Computed values

HSE06 run on KSi2P3 in C2/c, using the r²SCAN-relaxed structure finished: theoretical band-gap energy = 1.69 eV